single Pd atom on freestanding monolayer h-BN with a tetravacancy (one N and its three nearest neighbours missing)
functional: HSE06+rVV10 on r2SCAN+rVV10 geometries
remark: not checked against measurements; the top is a crossing of two electronic states; assumes that the spin changes freely; leaving the opening costs more
permeation barrier across the sheet, referenced to the landing site: 0.04 eV

gas-phase reaction Si(OiPr)4 + NH3 → Si(NH2)(OiPr)3 + iPrOH
functional: r2SCAN-D4//PBE0-D3(BJ)
remark: not checked against measurements
ΔrH(298 K): 56.7 kJ/mol

decomposition of adsorbed CH2OH to adsorbed CH2 and adsorbed OH on Al/Ni-terminated NiAl(110)
functional: harmonic transition-state theory on RPBE//rev-vdW-DF2
200 °C forward rate constant, log10(k/s⁻¹): 8.6
300 °C forward rate constant, log10(k/s⁻¹): 9.4
400 °C forward rate constant, log10(k/s⁻¹): 10.1
log10 of the reverse rate coefficient in s⁻¹ per surface site at 300 °C, for unit coverages of the reacting species: 4.9

Si (Fd-3m) with Ge on 0.781% of the Si sites (3.9×10²⁰ cm⁻³), periodic array of neutral dopants, at the undoped r2SCAN lattice, no spin-orbit coupling
functional: TASK on r2SCAN geometries
remark: not checked against measurements
electron–dopant scattering potential (rms matrix element × cell volume) for states 0.58 Å⁻¹ apart and 0.04 eV from the band edge: 16 eV Å³